DFT results

- Zr3MoRh2 (space group P-3m1, No. 164): r2SCAN meta-GGA occupation n_4d per Zr atom 2.9, band center ε_4d − E_F of occupied Zr states -2.54 eV, occupation n_4d per Mo atom 5.6, band center ε_4d − E_F of occupied Mo states -1.61 eV, occupation n_4d per Rh atom 8.3, band center ε_4d − E_F of occupied Rh states -3.23 eV
- 1T-nickel ditelluride: r2SCAN+rVV10 occupation n_3d per Ni atom 8.8, band center ε_3d − E_F of occupied Ni states -2.59 eV, occupation n_5s per Te atom 1.9, band center ε_5s − E_F of occupied Te states -11.83 eV, occupation n_5p per Te atom 4.2, band center ε_5p − E_F of occupied Te states -3.66 eV